| Compound | Space group | Case | Method | Remark | Result |
|---|---|---|---|---|---|
| Si2Ti | Fddd, #70 | C54 structure, axes b < a < c, in compression along [001], other stresses relaxed | r2SCAN | past the first instability in r2SCAN | smallest eigenvalue ρv² of the acoustic tensor under 16% compressive strain -30.6 GPa |
| Rh | Fm-3m, #225 | under a constant hydrostatic pressure of 8 GPa, in tension along [100], other stresses relaxed, stress and strain counted from the hydrostatic state | r2SCAN | run without spin, though a magnetic state lies lower at the highest stress | stiffness of the softest long-wavelength acoustic mode at a tensile strain of 10% 84.0 GPa |
| CeO2 | Fm-3m, #225 | fluorite-type structure, in shear on (001) along [110], other stresses relaxed | r2SCAN | past the first instability in r2SCAN | ρv² of the slowest elastic wave under 24.5% shear strain 16.7 GPa; ρv² of the slowest elastic wave under 28% shear strain 5.6 GPa |
| NTi | Fm-3m, #225 | in shear on (110) along [001], other stresses relaxed | r2SCAN | past the first instability in r2SCAN | ρv² of the slowest elastic wave under 31.5% shear strain 10.2 GPa; ρv² of the slowest elastic wave under 35% shear strain -14.9 GPa |
| AsGa | F-43m, #216 | in biaxial tension in (110), equal strains in the plane, free along its normal | r2SCAN | - | smallest elastic wave modulus when biaxially strained by 14% 12.0 GPa |
| W | Im-3m | in biaxial tension in (100), equal strains in the plane, free along its normal | r2SCAN | - | smallest elastic wave modulus when biaxially strained by 8% 20.5 GPa |
| N4Si3 | P6_3/m, #176 | β-Si3N4-type structure, in tension along [0001], other stresses relaxed | r2SCAN | - | stiffness of the softest long-wavelength acoustic mode at a tensile strain of 20% 38.4 GPa |
| LiO3Ta | R3c, #161 | LiNbO3-type structure, in shear on (0001) along [2-1-10], other stresses relaxed | r2SCAN | - | ρv² of the slowest elastic wave under 12.2% shear strain 18.6 GPa |
| Ta | Im-3m, #229 | in compression along [110], other stresses relaxed | r2SCAN | - | smallest eigenvalue ρv² of the acoustic tensor under 10% compressive strain 14.8 GPa |
| Ru | P63/mmc | in biaxial tension in (10-10), equal strains in the plane, free along its normal | r2SCAN | - | smallest elastic wave modulus when biaxially strained by 4% 140.4 GPa |
| InP | F-43m, #216 | under a constant hydrostatic pressure of 8 GPa, in tension along [100], other stresses relaxed, stress and strain counted from the hydrostatic state | r2SCAN | - | stiffness of the softest long-wavelength acoustic mode at a tensile strain of 12.5% 5.3 GPa; stiffness of the softest long-wavelength acoustic mode at a tensile strain of 17.5% 1.0 GPa |
| BN | F-43m, #216 | in tension along [100], other stresses relaxed | r2SCAN | - | stiffness of the softest long-wavelength acoustic mode at a tensile strain of 22.5% 85.4 GPa; stiffness of the softest long-wavelength acoustic mode at a tensile strain of 25% 43.1 GPa |
| TaN | P-6m2 | WC-type structure, under a constant hydrostatic pressure of 4 GPa, in tension along [0001], other stresses relaxed, stress and strain counted from the hydrostatic state | r2SCAN | - | stiffness of the softest long-wavelength acoustic mode at a tensile strain of 10% 134.8 GPa; stiffness of the softest long-wavelength acoustic mode at a tensile strain of 15% 75.4 GPa |
| Cu | Fm-3m, #225 | in compression along [111], other stresses relaxed | r2SCAN | past the first instability in r2SCAN | smallest eigenvalue ρv² of the acoustic tensor under 14% compressive strain -6.5 GPa |
| CSi | P6_3mc, #186 | 4H polytype, in compression along [10-10], other stresses relaxed | r2SCAN | - | smallest eigenvalue ρv² of the acoustic tensor under 16% compressive strain 38.8 GPa |
| GaN | P63mc | wurtzite structure, in tension along [10-10], other stresses relaxed | r2SCAN | - | stiffness of the softest long-wavelength acoustic mode at a tensile strain of 17.5% 43.0 GPa |
| AlN | P63mc | wurtzite structure, under a constant hydrostatic tension of 2 GPa, in shear on (0001) along [1-100], other stresses relaxed, stress and strain counted from the hydrostatic state | r2SCAN | - | ρv² of the slowest elastic wave under 28% shear strain 11.2 GPa |
| AlNi | Pm-3m, #221 | in uniaxial strain normal to (111), lateral lattice held | r2SCAN | - | stiffness of the softest long-wavelength acoustic mode at a tensile strain of 12% 19.7 GPa |
| C | Fd-3m | in biaxial tension in (100), equal strains in the plane, free along its normal | r2SCAN | - | smallest elastic wave modulus when biaxially strained by 20% 86.4 GPa |
| Ir | Fm-3m, #225 | in compression along [110], other stresses relaxed | r2SCAN | - | smallest eigenvalue ρv² of the acoustic tensor under 8% compressive strain 148.5 GPa; smallest eigenvalue ρv² of the acoustic tensor under 10% compressive strain 123.8 GPa |
| Si | Fd-3m, #227 | in shear on (001) along [110], other stresses relaxed | r2SCAN | - | ρv² of the slowest elastic wave under 24.5% shear strain 17.4 GPa |
| HfO2 | P2_1/c, #14 | baddeleyite structure, axes a < b < c, β = 100°, in shear on (011) along [100], other stresses relaxed | r2SCAN | - | ρv² of the slowest elastic wave under 11.4% shear strain 34.5 GPa |
| Ga2O3 | C2/m, #12 | β-gallia-type structure, axes b < c < a, β = 104°, in shear on (100) along [010], other stresses relaxed | r2SCAN | - | ρv² of the slowest elastic wave under 12.2% shear strain 34.6 GPa; ρv² of the slowest elastic wave under 14% shear strain 29.7 GPa |
| Al | Fm-3m, #225 | in shear on (111) along [11-2], other stresses relaxed | r2SCAN | - | ρv² of the slowest elastic wave under 10.5% shear strain 15.6 GPa; ρv² of the slowest elastic wave under 14% shear strain 9.4 GPa |